First-principles data

Q: What does DFT (r2SCAN) give for Ba2 Bi1 O8 Pb2 in C2/m, No. 12?
A: The net moment is 0.0 μB per atom.

Task: estimate the DFT (r2SCAN) result for As2 Ba1 Fe1 Ni1 in P4/nmm, No. 129.
Answer: net moment 0.0 μB per atom

Task: estimate the DFT (r2SCAN) result for Ba3 O8 Ti2 in P1, No. 1.
Answer: net moment 0.0 μB per atom

Task: estimate the r2SCAN+U+rVV10 result for bismuth manganite (BiMnO₃) in R3m, No. 160.
Answer: net moment 0.8 μB per atom
Measurements on BiMnO3 (phase not stated) find a saturation moment per atom of 0.72 μB (bulk, low temperature, per perovskite unit cell).

Task: estimate the DFT (r2SCAN) result for chromium monosulfide (CrS) in F4̄3m, No. 216 (remark: the magnetic order is undecided).
Answer: net moment 0.0 μB per atom

Q: What does DFT (r2SCAN) give for Dy1 Pb1 Pt4 in F4̄3m, No. 216 (remark: 4f moments left out)?
A: The net moment is 0.0 μB per atom.

Q: What does DFT (r2SCAN) give for Be1 O2 Yb1 in P2₁/c, No. 14?
A: The net moment is 0.0 μB per atom.

Task: estimate the r2SCAN+U result for Mo1 O6 W1 in P2₁/c, No. 14.
Answer: net moment 0.0 μB per atom